First-principles data

* hexagonal SiC in P63mc, 30° Shockley partial dislocation on the basal plane, 4H polytype, Burgers vector 1/3⟨1-100⟩, line along ⟨11-20⟩, glide plane (0001), core structure: shuffle set, without the glide set's core column, dipole array with cores 17 Å apart: DFT (r2SCAN) (remark: not checked against measurements; the cell has little or no gap, so it may not be converged) smallest bond angle in the carbon-core dislocation structure 100 deg, maximum bond angle at the C core 121 deg
* pristine RuAl(110), N atom (in C11H22HfN3; bonded to 2 C and Hf, and to Ru of the surface) of reacted HfCp(NMe2)3 (split into C11H22HfN3 (on Al and Ru) and H (on Ru)), coverage 1.00 per nm²: RPBE ΔSCF on r²SCAN+rVV10 geometries (remark: not checked against measurements; other products may be lower) shift in nitrogen 1s binding energy from that of nitrogen bonded to 2 C and Hf in cyclopentadienyltris(dimethylamido)hafnium vapour, on adding the work function of the surface without the adsorbate 0.22 eV
* the reaction HBr* → Br* + H* on Si-terminated tetragonal MoSi2(112): harmonic transition-state theory on optB88-vdW//rev-vdW-DF2 (remark: the same calculation in rev-vdW-DF2 missed its lab check on barriers) base-10 logarithm of the forward reaction rate constant in s⁻¹ at 200 °C 12.1, base-10 logarithm of the forward reaction rate constant in s⁻¹ at 300 °C 12.1, base-10 logarithm of the forward reaction rate constant in s⁻¹ at 400 °C 12.1, log10 of the reverse rate constant in s⁻¹ at 300 °C, per site at unit coverages -2.8, common logarithm of the reaction probability per molecule striking the surface from the gas at 300 °C -0.1
* monoclinic HfO2, C atom occupying an O lattice site (CO), on the O site with 4 Hf neighbours at a mean 2.20 Å, net spin 1 μB at charge +1 and 0 μB at charge 0, in a metastable form at charge +1: DD-r²SCAN + one-dimensional multiphonon theory with HSE06 coupling (remark: one charge is never the lowest (negative U); other routes probably dominate; depends on where the coupling is taken; such values missed their lab check badly, and real capture can be far faster) direct non-radiative multiphonon capture cross-section for electrons at 300 K, defect initially in charge state +1 4.4e-22 cm²
* W(110) (clean surface), reaction Mo(NtBu)2(NMe2)2 → Mo(NtBu)2(NMe2)* + NMe2* (Mo(NtBu)2(NMe2)2 = bis(tert-butylimido)bis(dimethylamido)molybdenum) at a full inhibitor layer of pyridine (bound by pyridine → C5H4N* + ½ H2; 4.7 per nm²), 1.48 nm² cell, gas at 10 Pa: transition-state theory on optB88-vdW//r²SCAN+rVV10 (remark: not checked against measurements; a structure isn't fully relaxed; from a constrained structure, not a true saddle; the final products' energy is unknown; with estimated vibrations) log10 of the net rate per site in s⁻¹ at 150 °C, ignoring competing reactions -85.3, log10 of the net rate per site in s⁻¹ at 250 °C, ignoring competing reactions -70.3, log10 of the net rate per site in s⁻¹ at 350 °C, ignoring competing reactions -60.0
* bare Mo(110) slab, C atom (bonded to 2 H, C and S) of intact adsorbed BuSH, coverage 0.89 per nm²: r²SCAN ΔSCF on r²SCAN+rVV10 geometries (remark: not checked against measurements; at best metastable, as a reacted form is lower) core-level C 1s binding-energy shift (relative to C bonded to 2 H, C and S in gaseous BuSH, after adding the adsorbate-free surface's work function) -1.54 eV, initial-state part of the C 1s shift (relative to C bonded to 2 H, C and S in gaseous BuSH, after adding the adsorbate-free surface's work function) 1.26 eV, final-state (screening) part of the C 1s shift (relative to C bonded to 2 H, C and S in gaseous BuSH, after adding the adsorbate-free surface's work function) -2.80 eV
* bare NiSi(010), in the setting Pnma, whose b is the shortest axis, C atom (bonded to 3 H and N; one of 2 alike) of intact adsorbed HNMe2, coverage 0.89 per nm²: PBEsol ΔSCF on r²SCAN+rVV10 geometries (remark: its lab check passed, but had no case like this; the thin slab distorts; the surface is metastable, as it has a lower form) C 1s binding energy (referenced to the Fermi level, calibrated to one measured line) 286.23 eV
* HCl-mediated Ti–O bond scission in the TiO2 model cluster Ti(OH)3-OTi(OH)3 in water, 3 further explicit waters, etchant at 1 mol/L, its parts already together, a path on which the metal first binds the new group: LC-ωPBE-D3(BJ)/SMD//B3LYP-D4 (remark: this method missed its lab check; includes the metal's uptake of water; the metal may hold too few waters; forms with a further bridge, which can be much lower, were left out) free energy of the pre-reaction complex with respect to the isolated reactants at 25 °C -20.1 kJ mol⁻¹, ΔG_TS1 relative to the sum of the isolated reactants (Ti–Cl bond making, T = 25 °C) -5.2 kJ mol⁻¹, ΔG(INT1) at 25 °C relative to separated reactants (scissile bond intact, incoming non-water ligand coordinated to the metal) -13.5 kJ mol⁻¹, ΔG‡(TS2, H transfer) measured from the separated reactants at 25 °C 25.8 kJ mol⁻¹, Gibbs free energy of the second intermediate (bond intact, new non-water ligand on the metal) relative to the separated reactants at 25 °C 3.1 kJ mol⁻¹, ΔG(separated reactants → Ti-O cleavage TS3) at 25 °C 31.7 kJ mol⁻¹
* hydrogenated amorphous silicon carbide (SiC:H) with 42% H (modelled as Si40C44H60), one NO molecule, at one cell's bottleneck, centred 1.61 Å from the nearest atom of the undisturbed glass, closest contact N to H 1.92 Å, at the transition state: r²SCAN+rVV10 (remark: the glass is a bond-switching model; the search can miss sites where the gas takes an electron or reacts; for the intact gas, which may also react with the glass) molecular Bader charge -0.13 e, ratio of the molecule's spin magnetic moment to its gas-phase value 0.95, molecular bond length d 1.173 Å, maximum displacement magnitude among the glass matrix atoms 0.59 Å, strain energy of the glass network 0.35 eV
* CH3CHNHCH3(ads) → CH3CNHCH3(ads) + H(ads) on the Ru(0001) surface: optB88-vdW//rev-vdW-DF2 (remark: not checked against measurements) reaction energy for separately adsorbed reactants and products -0.24 eV
* S-site C in free-standing 1T-ZrS2 single layer: hybrid DFT (HSE06) favored charge state with the Fermi energy at the gap centre 0.00 e, upper limit of the stable charge-state range 2 e, smallest stable q (signed) -2 e
* dissociation of adsorbed IrH(CO)3 into adsorbed Ir(CO)3 and H on the Al/Ir-terminated IrAl(110) surface: rev-vdW-DF2 (remark: this method missed its lab check) transition-state energy relative to the adsorbed reactant 0.05 eV